polar orthorhombic (Pca21) Hf0.5Zr0.5O2 with K on 6.25% of the cation sites and compensating vacancies on 4.69% of the O sites, no applied stress, one SQS realization with cell contents Hf15Zr15K2O61 by r2SCAN+rVV10 (remark: not checked against measurements; a more distorted form of the stress-free polar phase is lower) → lattice constant a 5.269 Å, lattice constant b 5.027 Å, lattice constant c 5.118 Å
GaN, layered hexagonal, buckling suppressed by constraint, cation-site dopants Mg (4.17%) and Sn (4.17%), no applied stress, one SQS realization with cell contents Ga44Mg2Sn2N48 by LDA (remark: not checked against measurements) → lattice constant a 3.303 Å, lattice constant c 4.668 Å
polar orthorhombic HfO2 (space group Pca2_1) with 6.25% of the cations replaced by Sr and 6.25% by W, no applied stress, one SQS realization with cell contents Hf28Sr2W2O64 by r2SCAN+rVV10 (remark: not checked against measurements) → lattice constant a 5.249 Å, lattice constant b 5.051 Å, lattice constant c 5.076 Å
rock salt Zn0.67Mg0.33O with Ge on 4.17% of the cation sites and compensating vacancies on 4.17% of the cation sites, stress-free, one quasi-random Zn28Mg16Ge2O48 cell by r2SCAN+rVV10 (remark: not checked against measurements) → lattice constant a 4.228 Å
polar orthorhombic HfO2 (space group Pca2_1) with 3.12% of the cations replaced by Ba and 3.12% by Mo, no applied stress, one SQS realization with cell contents Hf30BaMoO64 by r2SCAN+rVV10 (remark: not checked against measurements) → lattice constant a 5.256 Å, lattice constant b 5.044 Å, lattice constant c 5.072 Å
zb-AlN:Ca,Ge with Ca on 25% and Ge on 25% of cation sites, no applied stress, one SQS realization with cell contents Al24Ca12Ge12N48 by r2SCAN+rVV10 (remark: not checked against measurements) → lattice constant a 4.593 Å
perovskite SrZrO3 with 1 Ta for Zr and 1 N for O in 8 formula units, lowest arrangement found, stress-free, space group P1, pseudocubic axes a ≤ b ≤ c by LDA (remark: not checked against measurements) → lattice constant a 4.030 Å, lattice constant b 4.041 Å, lattice constant c 4.071 Å, volume per formula unit 66.30 Å³, mean bond angle at the anions that join octahedra 155.2 degrees, largest deviation of a cell angle from 90° 0.5 degrees
zinc blende ZnO with Li on 8.33% of the cation sites and Al on 8.33% of the cation sites, stress-free, one quasi-random Zn40Li4Al4O48 cell by r²SCAN (remark: not checked against measurements) → lattice constant a 4.517 Å
wurtzite ZnS with Mg on 16.7% of the cation sites, stress-free, one quasi-random Zn40Mg8S48 cell by LDA (remark: not checked against measurements) → lattice constant a 3.777 Å, lattice constant c 6.187 Å
cubic rocksalt (B1) Zn0.67Mg0.33O doped with hafnium on 4.17% of the cation sites, charge-balanced by vacancies on 4.17% of the cation sites, no applied stress, one SQS realization with cell contents Zn28Mg16Hf2O48 by r²SCAN (remark: not checked against measurements) → lattice constant a 4.264 Å
GaN, layered hexagonal, buckling suppressed by constraint, cation-site dopants Mg (4.17%) and Ge (4.17%), no applied stress, one SQS realization with cell contents Ga44Mg2Ge2N48 by PBEsol (remark: not checked against measurements) → lattice constant a 3.316 Å, lattice constant c 4.693 Å
Sr-Si co-doped wurtzite GaN with 25% Sr and 25% Si on the cation sites, no applied stress, one SQS realization with cell contents Ga24Sr12Si12N48 by r2SCAN+rVV10 (remark: not checked against measurements) → lattice constant a 3.341 Å, lattice constant c 5.264 Å